formula & method & Ru-F bond length in the transition state (breaking bond) [Å] & absolute value of the transition-state imaginary frequency, frozen slab [cm⁻¹] & net adsorbate charge at the transition state from Bader analysis [e] & zero-point energy contribution to the forward activation barrier [eV] \\
\hline
the reaction Ru(PF2)(PF3)* → Ru(PF2)* + PF3* on Ru(0001) & rev-vdW-DF2 & 2.68 & 38 & -0.20 & -0.02 \\